crystal & space group & functional & result \\
\hline
monoclinic Na2V(CO3)(PO4) & #4 & r²SCAN+U shifted to the HSE06 gap & static index of refraction (electronic only) 1.61; ε∞ 2.61; n(589 nm) 1.64; double refraction at long wavelengths 0.080; birefringence (λ = 589 nm) 0.081; Abbe coefficient 39 \\
tetragonal NbV3O10 & #115 & r²SCAN+rVV10 shifted to the HSE06 gap & static index of refraction (electronic only) 2.27; ε∞ 5.16; n(589 nm) 2.39; double refraction at long wavelengths 0.172; birefringence (λ = 589 nm) 0.234; E_onset (direct absorption, α = 1/μm) 3.08 eV \\
tetragonal Sr3Ag2Fe2O5Se2 & #139 & r²SCAN shifted to the HSE06 gap & static index of refraction (electronic only) 2.46; ε∞ 6.04; n(589 nm) 2.69; double refraction at long wavelengths 0.098; birefringence (λ = 589 nm) 0.089; E_onset (direct absorption, α = 1/μm) 2.39 eV \\
monoclinic C8H16O5Sn & #15 & r²SCAN+rVV10 shifted to the HSE06 gap & static index of refraction (electronic only) 1.62; ε∞ 2.63; n(589 nm) 1.64; double refraction at long wavelengths 0.085; birefringence (λ = 589 nm) 0.093; Abbe coefficient 48 \\
monoclinic CsAgFeCl6 & #5 & r²SCAN+U+rVV10 shifted to the HSE06 gap & static index of refraction (electronic only) 1.91; ε∞ 3.64; n(589 nm) 2.03; double refraction at long wavelengths 0.290; birefringence (λ = 589 nm) 0.653; E_onset (direct absorption, α = 1/μm) 1.62 eV \\
rhombohedral K2Zn3RuF12 & #166 & r²SCAN shifted to the HSE06 gap & static index of refraction (electronic only) 1.49; ε∞ 2.21; n(589 nm) 1.51; double refraction at long wavelengths 0.004; birefringence (λ = 589 nm) 0.009; E_onset (direct absorption, α = 1/μm) 2.63 eV \\
tetragonal NbVO4 & #109 & r²SCAN+U shifted to the HSE06 gap & static index of refraction (electronic only) 2.41; ε∞ 5.79; n(589 nm) 2.61; double refraction at long wavelengths 0.017; birefringence (λ = 589 nm) 0.072; E_onset (direct absorption, α = 1/μm) 2.44 eV \\
orthorhombic La2AgGaSe5 & #36 & r²SCAN+rVV10 shifted to the HSE06 gap & static index of refraction (electronic only) 2.89; ε∞ 8.35; n(589 nm) 3.28; double refraction at long wavelengths 0.062; birefringence (λ = 589 nm) 0.055; E_onset (direct absorption, α = 1/μm) 1.76 eV \\
triclinic C7H12Cl2O & #2 & r²SCAN+rVV10 shifted to the HSE06 gap & static index of refraction (electronic only) 1.60; ε∞ 2.56; n(589 nm) 1.62; double refraction at long wavelengths 0.085; birefringence (λ = 589 nm) 0.090; Abbe coefficient 61 \\
tetragonal Mg30ZnCrO32 & #123 & r²SCAN+U shifted to the HSE06 gap & static index of refraction (electronic only) 1.70; ε∞ 2.89; n(589 nm) 1.72; double refraction at long wavelengths 0.000; birefringence (λ = 589 nm) 0.001; E_onset (direct absorption, α = 1/μm) 6.06 eV \\
monoclinic CuCr(NH3)4O4 & #15 & r²SCAN+rVV10 shifted to the HSE06 gap & static index of refraction (electronic only) 1.82; ε∞ 3.30; n(589 nm) 1.87; double refraction at long wavelengths 0.047; birefringence (λ = 589 nm) 0.062; Abbe coefficient 20 \\
RbAg2PO4 & I-42m & r²SCAN shifted to the HSE06 gap & static index of refraction (electronic only) 1.79; ε∞ 3.20; n(589 nm) 1.82; double refraction at long wavelengths 0.010; birefringence (λ = 589 nm) 0.013; Abbe coefficient 39 \\
monoclinic LiPbNpO5 & #15 & r²SCAN shifted to the HSE06 gap + SOC & static index of refraction (electronic only) 2.15; ε∞ 4.62; n(589 nm) 2.25; double refraction at long wavelengths 0.184; birefringence (λ = 589 nm) 0.193; E_onset (direct absorption, α = 1/μm) 2.70 eV \\
RbPN2 & C2/c & r²SCAN shifted to the HSE06 gap & static index of refraction (electronic only) 1.75; ε∞ 3.07; n(589 nm) 1.77; double refraction at long wavelengths 0.127; birefringence (λ = 589 nm) 0.133; Abbe coefficient 49 \\
Ce3NpO8 & R-3m & r²SCAN shifted to the HSE06 gap & static index of refraction (electronic only) 2.44; ε∞ 5.93; n(589 nm) 2.85; double refraction at long wavelengths 0.121; birefringence (λ = 589 nm) 0.698; E_onset (direct absorption, α = 1/μm) 1.91 eV \\
triclinic La2MgMoO6 & #2 & r²SCAN+U shifted to the HSE06 gap & static index of refraction (electronic only) 2.20; ε∞ 4.85; n(589 nm) 2.28; double refraction at long wavelengths 0.089; birefringence (λ = 589 nm) 0.109; E_onset (direct absorption, α = 1/μm) 2.15 eV \\
cubic Pb2MgTeO6 & #225 & r²SCAN shifted to the HSE06 gap & static index of refraction (electronic only) 2.22; ε∞ 4.91; n(589 nm) 2.28; Abbe coefficient 26; E_onset (direct absorption, α = 1/μm) 4.38 eV; calculated absorption onset energy minus bandgap 0.24 eV \\
orthorhombic TlMgGaF6 & #74 & r²SCAN shifted to the HSE06 gap + SOC & static index of refraction (electronic only) 1.56; ε∞ 2.43; n(589 nm) 1.58; double refraction at long wavelengths 0.007; birefringence (λ = 589 nm) 0.008; Abbe coefficient 44 \\
rhombohedral NaHoSe2 & #166 & r²SCAN+rVV10 shifted to the HSE06 gap & static index of refraction (electronic only) 2.35; ε∞ 5.54; n(589 nm) 2.50; double refraction at long wavelengths 0.129; birefringence (λ = 589 nm) 0.172; Abbe coefficient 12 \\
rhombohedral Ba2GaNbO6 & #166 & r²SCAN shifted to the HSE06 gap & static index of refraction (electronic only) 2.07; ε∞ 4.29; n(589 nm) 2.12; double refraction at long wavelengths 0.033; birefringence (λ = 589 nm) 0.037; Abbe coefficient 32 \\
monoclinic YAuOSe & #4 & r²SCAN shifted to the HSE06 gap & static index of refraction (electronic only) 2.44; ε∞ 5.93; n(589 nm) 2.61; double refraction at long wavelengths 0.011; birefringence (λ = 589 nm) 0.072; Abbe coefficient 9.7 \\
orthorhombic LaY2TaO7 & #63 & r²SCAN shifted to the HSE06 gap & static index of refraction (electronic only) 2.00; ε∞ 4.02; n(589 nm) 2.04; double refraction at long wavelengths 0.044; birefringence (λ = 589 nm) 0.049; Abbe coefficient 40 \\
rhombohedral BaBe2SnCl8 & #148 & r²SCAN+rVV10 shifted to the HSE06 gap & static index of refraction (electronic only) 1.90; ε∞ 3.61; n(589 nm) 1.95; double refraction at long wavelengths 0.010; birefringence (λ = 589 nm) 0.010; Abbe coefficient 26 \\
monoclinic NaTl2TmF6 & #12 & r²SCAN shifted to the HSE06 gap & static index of refraction (electronic only) 1.70; ε∞ 2.90; n(589 nm) 1.73; double refraction at long wavelengths 0.002; birefringence (λ = 589 nm) 0.002; Abbe coefficient 36 \\